Calculated properties

We ran PBE on the (100) surface of MnFeNi2 in I-4m2 (7.1 Å film) and found that its magnetic moment per atom is 1.96 Bohr magnetons per atom.